Within DFT-PBEsol, the (100) surface plane of Cr5NiS8 [#2] (10.1 Å film) (remark: not the ground state) is found to have a mean distance to the nearest neighbour of 2.258 Å, a distance between the film's outermost nuclei of 7.891 Å and a shortest distance between two atoms of 2.138 Å.
SrCaCo4B4 [#22] was studied in DFT-r2SCAN, where its density of states within about 0.4 eV of the Fermi level equals 0.283 states/eV per atom.
Within DFT-PBEsol, Mg3Y3IrZn2 [#189] is found to have a volume of 21.5 Å³ per atom.
Within DFT-r2SCAN, the (11-20) surface of MoAs [P-6m2] (6.6 Å film) is found to have a work function of 4.62 eV.
Within MACE-MPA-0 (machine-learned potential), Sr2La2CoTe2O12 [#148] is found to have a volume of 13.5 Å³ per atom.
The point defect V_As^{×} (next to 2 Cd and 2 Zn) in CsCdZn3As3 [#25] (32-atom cell) was studied in DFT-HSE06 (remark: doubtful), where its net spin moment of the cell equals 0.500 μB and its largest spin moment on one atom equals 0.084 μB.
Zr2VCo3 [#166] was studied in DFT-HSE06, where its formation energy equals -0.01 eV per atom.
The (100) surface plane of MgIrZn2 [#119] (5.6 Å film) was studied in PET-MAD-S 1.6 (machine-learned potential), where its surface energy equals 1.49 J/m².